Simulation summary

When an O atom (bonded to 2 Ga and 1 Zn; 3.65 Å from the defect) at interstitial H (charge -1; as H on metal; nearest metals Ga at 1.5 Å, Zn at 2.6 Å, Ga at 3.0 Å, Ga at 3.0 Å and Ga at 3.1 Å) in amorphous In-Ga-Zn-O (In:Ga:Zn = 1:3:2) is calculated with DFT (r2SCAN) (remark: not checked against measurements; a learned potential made the glass; usually not the lowest form at this charge; without the cell's charged background, about 0.2 eV higher per unit of positive charge; with the core hole its sign may differ), the initial-state O 1s core-level binding energy shift relative to the O average in the defect-free film is -0.47 eV and the change in the atom's initial-state O 1s binding energy on introducing the defect is 0.04 eV. When an O atom (neighbours Ga at 1.91 Å (which has 5 O), Zn at 1.94 Å (4 O), In at 2.07 Å (6 O)) in amorphous In-Ga-Zn-O (In:Ga:Zn = 2:1:2) (no defects, quench #1) is calculated with DFT (r2SCAN) (remark: not checked against measurements; a learned potential made the glass), the initial-state O 1s core-level binding energy shift relative to the O average in the defect-free film is -0.15 eV. We ran DFT (r2SCAN) on an O atom (bonded to 2 In and 2 Zn; 3.98 Å from the defect) at an O vacancy (charge +2; the missing O was bonded to 1 In and 3 Zn; nearest metals Zn at 2.0 Å, Zn at 2.0 Å, Zn at 2.3 Å, In at 2.4 Å and In at 3.3 Å) in amorphous In-Ga-Zn-O (In:Ga:Zn = 1:1:2) (remark: not checked against measurements; a learned potential made the glass; includes a lasting rearrangement of the glass; without the cell's charged background, about 0.2 eV higher per unit of positive charge; with the core hole its sign may differ) and found that its initial-state O 1s core-level binding energy shift relative to the O average in the defect-free film is 0.28 eV and its change in the atom's initial-state O 1s binding energy on introducing the defect is 0.15 eV. When an O atom (bonded to 4 Zn; 3.65 Å from the defect) at interstitial H (charge -1; as a hydroxyl; nearest metals Zn at 2.4 Å, Zn at 2.4 Å, Zn at 2.6 Å, Zn at 2.6 Å and Zn at 2.7 Å) in amorphous Ga-Zn oxide (Ga:Zn = 1:5) is calculated with DFT (r2SCAN) (remark: not checked against measurements; a learned potential made the glass; metals trap two of the electrons, and in HSE06 such forms are almost never as stable as charge +1; includes a lasting rearrangement of the glass; without the cell's charged background, about 0.2 eV higher per unit of positive charge; with the core hole its sign may differ), the initial-state O 1s core-level binding energy shift relative to the O average in the defect-free film is 0.59 eV and the change in the atom's initial-state O 1s binding energy on introducing the defect is -0.04 eV. We ran DFT (r2SCAN) on an O atom (bonded to 1 In and 3 Zn; 3.35 Å from the defect) at an O vacancy holding one H (charge -1; as H on metal; the missing O was bonded to 1 In, 2 Ga and 1 Zn; nearest metals Ga at 1.3 Å, In at 1.7 Å, Zn at 2.7 Å, Ga at 3.1 Å and Zn at 3.3 Å) in amorphous In-Ga-Zn-O (In:Ga:Zn = 2:1:3) (remark: not checked against measurements; a learned potential made the glass; metals trap two of the electrons, and in HSE06 such forms are almost never as stable as charge +1; without the cell's charged background, about 0.2 eV higher per unit of positive charge; with the core hole its sign may differ) and found that its initial-state O 1s core-level binding energy shift relative to the O average in the defect-free film is -0.07 eV and its change in the atom's initial-state O 1s binding energy on introducing the defect is 0.38 eV. When an O atom (neighbours Ga at 1.81 Å (which has 4 O), Zn at 2.11 Å (4 O), In at 2.24 Å (4 O), In at 2.49 Å (5 O); 2.14 Å from the defect) at an O vacancy (charge +2; the missing O was bonded to 2 In and 1 Ga; nearest metals In at 2.2 Å, Ga at 2.3 Å, In at 2.4 Å, In at 3.3 Å and Ga at 3.6 Å) in low-density amorphous structure of InGaZnO<sub>4</sub> at 5.53 grams per cubic centimetre is calculated with DFT (r2SCAN) (remark: not checked against measurements; a learned potential made the glass; without the cell's charged background, about 0.2 eV higher per unit of positive charge; with the core hole its sign may differ), the initial-state O 1s core-level binding energy shift relative to the O average in the defect-free film is 1.22 eV and the change in the atom's initial-state O 1s binding energy on introducing the defect is 1.22 eV. When an O atom (neighbours Zn at 2.00 Å (which has 4 O), Zn at 2.02 Å (4 O), Zn at 2.09 Å (4 O), In at 2.20 Å (6 O); 3.44 Å from the defect) at an O vacancy (charge 0; the missing O was bonded to 1 In and 3 Zn; nearest metals In at 1.7 Å, Zn at 1.7 Å, Zn at 1.7 Å, Zn at 2.6 Å and Zn at 3.3 Å) in amorphous InZnO_x (In/Zn = 1/1) is calculated with DFT (r2SCAN) (remark: not checked against measurements; a learned potential made the glass; with the core hole its sign may differ), the initial-state O 1s core-level binding energy shift relative to the O average in the defect-free film is 0.17 eV and the change in the atom's initial-state O 1s binding energy on introducing the defect is 0.69 eV. We ran DFT (r2SCAN) on an O atom (bonded to 3 Ga; 3.04 Å from the defect) at an O vacancy holding one H (charge -1; as H on metal; the missing O was bonded to 3 Ga; nearest metals Ga at 1.6 Å, Ga at 1.9 Å, Ga at 2.4 Å, Ga at 3.2 Å and Ga at 3.5 Å) in amorphous Ga2O3 (remark: not checked against measurements; a learned potential made the glass; metals trap two of the electrons, and in HSE06 such forms are almost never as stable as charge +1; without the cell's charged background, about 0.2 eV higher per unit of positive charge; with the core hole its sign may differ) and found that its initial-state O 1s core-level binding energy shift relative to the O average in the defect-free film is -0.46 eV and its change in the atom's initial-state O 1s binding energy on introducing the defect is 0.08 eV.